AuCdTi4 [Pmmn, no. 59] by MACE-MPA-0 (machine-learned potential) => G_VRH 40.73 GPa, E_VRH 109.1 GPa, Poisson's ratio (Hill) 0.339, isotropic aggregate VP 4.612 km/s, polycrystalline shear wave velocity 2.276 km/s, Debye temperature (elastic) 292.3 K
AgAu3Ga4O8 [R-3m, no. 166] by r2SCAN meta-GGA => formation enthalpy -1.37 eV/atom